a-InGaZnO (In:Ga:Zn = 3:1:1), In atom (neighbours O at 2.05, 2.07, 2.08, 2.13 and 2.24 Å; nearest metal Ga at 3.09 Å), no defects, quench #8
functional: HSE06 ΔSCF on r2SCAN geometries
remark: not checked against measurements; a learned potential made the glass
core-level In 3d binding-energy shift (relative to its element's mean in the defect-free film): -0.05 eV

amorphous InGaO_x (In/Ga = 3/1), In atom (neighbours O at 2.06, 2.08, 2.10, 2.19 and 2.20 Å; nearest metal Ga at 3.24 Å; 2.18 Å from the defect) at an O vacancy (charge +2; the missing O was bonded to 4 In; nearest metals In at 2.2 Å, In at 2.4 Å, In at 2.7 Å, In at 2.7 Å and In at 3.3 Å)
functional: HSE06 ΔSCF on r2SCAN geometries
remark: not checked against measurements; a learned potential made the glass; includes a lasting rearrangement of the glass; without the cell's charged background, about 0.2 eV higher per unit of positive charge
core-level In 3d binding-energy shift (relative to its element's mean in the defect-free film): 0.43 eV

amorphous InGaO_x (In/Ga = 1/2), In atom (with a share of the trapped electrons; neighbours O at 2.11, 2.22, 2.31 and 2.45 Å; nearest metal Ga at 2.69 Å; 3.39 Å from the defect) at interstitial H (charge -1; as a hydroxyl; nearest metals Ga at 2.4 Å, Ga at 2.5 Å, Ga at 2.7 Å, Ga at 2.8 Å and In at 3.2 Å)
functional: LAK ΔSCF on r2SCAN geometries
remark: not checked against measurements; a learned potential made the glass; it may ionize in a larger cell; metals trap two of the electrons, and in HSE06 such forms are almost never as stable as charge +1; without the cell's charged background, about 0.2 eV higher per unit of positive charge
core-level In 3d binding-energy shift (relative to its element's mean in the defect-free film): -0.82 eV

amorphous InGaO_x (In/Ga = 1/1), In atom (with a share of the trapped electrons; neighbours O at 2.03, 2.11 and 2.27 Å; nearest metal In at 2.73 Å; 4.74 Å from the defect) at interstitial H (charge -1; as a hydroxyl; nearest metals Ga at 2.4 Å, Ga at 2.6 Å, Ga at 2.6 Å, In at 2.7 Å and In at 3.4 Å)
functional: HSE06 ΔSCF on r2SCAN geometries
remark: not checked against measurements; a learned potential made the glass; metals trap two of the electrons, and in HSE06 such forms are almost never as stable as charge +1; without the cell's charged background, about 0.2 eV higher per unit of positive charge
core-level In 3d binding-energy shift (relative to its element's mean in the defect-free film): -0.51 eV

amorphous InZnO_x (In/Zn = 5/1), In atom (neighbours O at 2.16, 2.17, 2.18, 2.19, 2.24 and 2.27 Å; nearest metal In at 3.01 Å), no defects, quench #3
functional: HSE06 ΔSCF on r2SCAN geometries
remark: not checked against measurements; a learned potential made the glass
core-level In 3d binding-energy shift (relative to its element's mean in the defect-free film): -0.14 eV

amorphous InZnO_x (In/Zn = 1/3), In atom (with a share of the trapped electrons; neighbours O at 2.19, 2.23, 2.28, 2.35 and 2.39 Å; nearest metal Zn at 2.67 Å; 1.93 Å from the defect) at an O vacancy holding one H (charge -1; as H on metal; the missing O was bonded to 2 In and 2 Zn; nearest metals Zn at 1.9 Å, In at 1.9 Å, Zn at 2.1 Å, In at 2.4 Å and Zn at 2.7 Å)
functional: LAK ΔSCF on r2SCAN geometries
remark: not checked against measurements; a learned potential made the glass; it may ionize in a larger cell; metals trap two of the electrons, and in HSE06 such forms are almost never as stable as charge +1; without the cell's charged background, about 0.2 eV higher per unit of positive charge
core-level In 3d binding-energy shift (relative to its element's mean in the defect-free film): -0.41 eV

amorphous HfO2 on amorphous In2O3, In atom (bonded to 5 O at 2.07 to 2.46 Å and 1 S at 2.68 Å; bonded to the added S; 0.9 Å into the amorphous HfO2 from the interface) at an O vacancy with added S (charge +6; 2.2 Å into the amorphous HfO2 from the interface) in a stack
functional: HSE06 ΔSCF
remark: atoms' shifts narrowly missed their lab check; one small model of the interface; includes a wider rearrangement of the stack; includes this model's interface dipole
core-level In 3d binding-energy shift (relative to the mean line inside the amorphous In2O3 without the defect): 1.02 eV

a-In2O3, In atom (with a share of the trapped electrons; neighbours O at 2.06, 2.13, 2.19 and 2.29 Å; nearest metal In at 2.93 Å; 2.93 Å from the defect) at interstitial H (charge -1; as a hydroxyl; nearest metals In at 2.4 Å, In at 2.6 Å, In at 2.6 Å, In at 2.9 Å and In at 2.9 Å)
functional: HSE06 ΔSCF on r2SCAN geometries
remark: not checked against measurements; a learned potential made the glass; it may ionize in a larger cell; metals trap two of the electrons, and in HSE06 such forms are almost never as stable as charge +1; includes a lasting rearrangement of the glass; without the cell's charged background, about 0.2 eV higher per unit of positive charge
core-level In 3d binding-energy shift (relative to its element's mean in the defect-free film): -0.31 eV

amorphous In-Ga oxide (In:Ga = 2:1), In atom (neighbours O at 2.08, 2.09, 2.14 and 2.19 Å; H at 1.83 Å; nearest metal In at 3.29 Å; 1.83 Å from the defect) at two interstitial H from a split H2 (charge 0; as one H on metal and a hydroxyl; the metals nearest to either H are In at 1.8 Å, Ga at 2.6 Å, In at 2.7 Å, In at 2.7 Å and In at 2.8 Å)
functional: HSE06 ΔSCF on r2SCAN geometries
remark: not checked against measurements; a learned potential made the glass
core-level In 3d binding-energy shift (relative to its element's mean in the defect-free film): -0.10 eV